First-principles data

Ca/O co-doped AlN (2.08% Ca on metal sites, 2.08% O on anion sites) constrained to the flat-layered hexagonal geometry, fully relaxed Al<sub>47</sub>CaN<sub>47</sub>O supercell, one special quasi-random structure / r2SCAN+rVV10 (remark: not checked against measurements) / total energy difference with respect to the wurtzite phase 214.2 meV per formula unit
individual Cl atom on an uncovered NiAl(110) substrate / rev-vdW-DF2 (remark: the same calculation in r2SCAN+rVV10 missed its lab check on barriers) / ΔE<sub>hop</sub>, easy direction 0.016 eV / adatom migration barrier for hopping in the second most favourable direction 0.117 eV